Simulation summary

Within AM05, Ba1 Ga2 Ge1 Mn1 (P4/mmm) (remark: without LO-TO splitting) is found to have a top zone-centre optical mode of 348 cm-1.
Ga1 Zn2 Zr1 (I4/mmm) (lattice fixed to that of ZrGaAl2) was studied in DFT-HSE06, where its DOS near EF (about ±0.2 eV) equals 0.641 states/eV per atom and its average vF equals 5.230 10⁵ m/s.